Calculated properties

Calculations on HgN$_2$Sn (I-42d) with vdW-DF-C09 yield a volume of 16 Å³ per atom.
Calculations on Rb2CdPbTe4 (I-42m) with r²SCAN yield a volume of 38 Å³ per atom.